Calculated properties

When a two-dimensional crystal of monoclinic SnGeSSe3 [Pm, monoclinic] (2-layer slab) is calculated with r²SCAN+D3(BJ) (remark: doubtful), the ionization energy is 5.91 eV. We ran PW91 on cubic MgZr3(111) [Pm-3m, cubic] (t_film = 5.1 Å) and found that its density of states within about 0.2 eV of the Fermi energy is 1.543 states/eV per atom. We ran DFT-PBEsol on hexagonal MoPb2(0001) [P6_222, hexagonal] (t_film = 10.1 Å) and found that its surface energy is 0.79 J m⁻². When a two-dimensional crystal of orthorhombic WMoSe4 [Pmma, orthorhombic] (1L) is calculated with rVV10, the electron affinity χ is 3.93 eV.